Computed values

Ta2CoSi2 (C2/m) | PBEsol | ΔH_f: -0.7 eV atom⁻¹
Sb6S4Se2Te3 (Cm), atomically thin sheet, 1L nanosheet | rVV10 | ΔH_f: -0.2 eV atom⁻¹
MgIrZn2 (I4/mmm) | r²SCAN+SOC (remark: doubtful: it includes the strain energy of another functional's geometry) | ΔH_f: -0.3 eV atom⁻¹
Ir2AlGaO8 (Imm2) | MACE-MPA-0 (machine-learned potential) | ΔH_f: -1.6 eV atom⁻¹
Ca2Pt2Sn (Immm) | PBEsol | ΔH_f: -0.9 eV atom⁻¹
Sn2Te3 (R-3m) | PBEsol (remark: doubtful: it includes the strain energy of another functional's geometry) | ΔH_f: -0.2 eV atom⁻¹
TaIr5 (Cmmm) | r2SCAN | ΔH_f: -0.5 eV atom⁻¹
LaY4Al2 (R-3m) | PBEsol | ΔH_f: -0.2 eV atom⁻¹
CeAu4Zn2 (I4/mmm) | PBEsol | ΔH_f: -0.5 eV atom⁻¹
Hf3TaMn2Au18 (I4mm) | PET-OMat-S (machine-learned potential) | ΔH_f: -0.1 eV atom⁻¹
Hf2TiTe9 (P-1) | PET-OMat-S (machine-learned potential) (remark: doubtful: it includes the strain energy of another functional's geometry) | ΔH_f: -0.6 eV atom⁻¹
Sr2Cu3Al6 (P-62m) | PET-MAD-S 1.6 (machine-learned potential) | ΔH_f: -0.3 eV atom⁻¹
PdGeSe4 (P2/m), atomically thin sheet, 1L nanosheet | r²SCAN+D3(BJ) | ΔH_f: -0.2 eV atom⁻¹
Eu2Cu3AuGe4 (C222) | PBEsol | ΔH_f: -0.5 eV atom⁻¹
ZrSnS3Se (Cm) | r²SCAN-L (remark: doubtful: it includes the strain energy of another functional's geometry) | ΔH_f: -1.0 eV atom⁻¹
Ga3Al2P2Sb3 (R3m) | r²SCAN+SOC (remark: doubtful: it includes the strain energy of another functional's geometry) | ΔH_f: -0.3 eV atom⁻¹
KRb2Tl3I6 (C2/m) | TPSS | ΔH_f: -1.2 eV atom⁻¹
HfTiCrIr (I4/mmm) | MACE-MPA-0 (machine-learned potential) | ΔH_f: -0.5 eV atom⁻¹
Ca3Ga2P4 (C2/c) | r2SCAN | ΔH_f: -1.0 eV atom⁻¹
La8GeSe4S3 (R-3m) | r²SCAN-L (remark: doubtful: it includes the strain energy of another functional's geometry) | ΔH_f: -2.1 eV atom⁻¹
Ga6AsP5 (R3) | MS2 | ΔH_f: -0.4 eV atom⁻¹
Y4AgAl3 (P4/mmm) | LDA (remark: doubtful: it includes the strain energy of another functional's geometry) | ΔH_f: -0.4 eV atom⁻¹
MoCo3Ni4 (I4/mmm) | PBEsol | ΔH_f: 0.0 eV atom⁻¹
Cs2SCl4Br2 (I4/mmm) | WC (remark: doubtful: it includes the strain energy of another functional's geometry) | ΔH_f: -1.1 eV atom⁻¹
Ti4Pd3Pt (Fmm2) | r2SCAN | ΔH_f: -0.7 eV atom⁻¹
Rb2TeO2F4 (C2/m) | r²SCAN+D4 | ΔH_f: -2.3 eV atom⁻¹
TiAu2Zn2 (Cmcm) | r²SCAN-L (remark: doubtful: it includes the strain energy of another functional's geometry) | ΔH_f: -0.2 eV atom⁻¹
PtNb2Te6 (C2/m) | r²SCAN+rVV10 | ΔH_f: -0.5 eV atom⁻¹
SrRuFeGe2 (I-4m2) | r2SCAN (remark: doubtful: it includes the strain energy of another functional's geometry) | ΔH_f: -0.4 eV atom⁻¹
ZrTaSe2Te2 (P-3m1) | rVV10 | ΔH_f: -0.8 eV atom⁻¹
Nb3Ag (Fm-3m) | RPA@r²SCAN | ΔH_f: 0.3 eV atom⁻¹
Nb3MoN4 (P-6m2) | PBEsol | ΔH_f: -1.1 eV atom⁻¹